Calculated properties

Pb substituting for In in InGaSe2 (space group P-6m2) (1 in 8) was studied in DFT (PBEsol) (remark: doubtful: it includes the strain energy of another functional's geometry), where its substitution energy equals 1.31 eV.
SnInAg (010) (space group Amm2) (film thickness 3.5 Å) was studied in DFT (PBEsol), where its surface energy equals 0.60 J/m².
Within DFT (PBEsol), Al₂CS (space group R3m) is found to have an elastic constant C13 of 36.41 GPa, an elastic constant C33 of 172.4 GPa, an elastic constant C44 of 42.40 GPa, a Poisson's ratio (Hill average) of 0.249, a longitudinal speed of sound in a polycrystal of 8.193 km/s and a transverse speed of sound in a polycrystal of 4.737 km/s.
Within DFT (PBEsol), Ga₅InP₃Sb₃ (space group Pm) is found to have a formation energy of -0.19 eV per atom.
Substitutional Si on the Ge site in MgGeP₂ (magnesium germanium phosphide) (space group Pna2₁) (substituted fraction x = 1/8) was studied in r2SCAN meta-GGA, where its substitution energy equals -0.49 eV.
Within DFT (PBEsol), the (010) surface of GeSi3 (space group Imm2) (19.2 Å film, hydrogen-capped) is found to have a distance between the film's outermost nuclei other than H of 16.72 Å and a shortest distance between two atoms other than H of 2.341 Å.
Pt₂SSe₂Te (space group Pm) was studied in DFT-LDA, where its density of states within about 0.4 eV of the Fermi level equals 0.307 states/eV per atom.
Within DFT (PBE), Cd₃SeTe₂ (112̄0) (space group P3m1) (film thickness 9.2 Å) is found to have an ionization potential of 5.44 eV.
Within revPBE, a neutral Ge vacancy (next to 2 Ge and 2 Si) in Ge3Si (space group P-4m2) (32-atom cell, Ge-rich) (remark: doubtful: it includes the strain energy of another functional's geometry) is found to have a formation energy of 3.01 eV.
The (110) surface of WMoSi4 (space group P4/mmm) (4.5 Å film) was studied in DFT (PBE) (remark: doubtful: it includes the strain energy of another functional's geometry), where its surface energy equals 2.16 J/m².
Within PBE+D3(BJ), a 2D sheet of BiLaO₂I₂ (space group P4mm) (1 monolayer) (remark: doubtful) is found to have an electron affinity of 4.70 eV.
Mo₃WN₄ (112̄0) (space group P6̄m2) (film thickness 7.1 Å) was studied in DFT (PBE), where its density of states within about 0.2 eV of the Fermi level equals 0.587 states/eV per atom.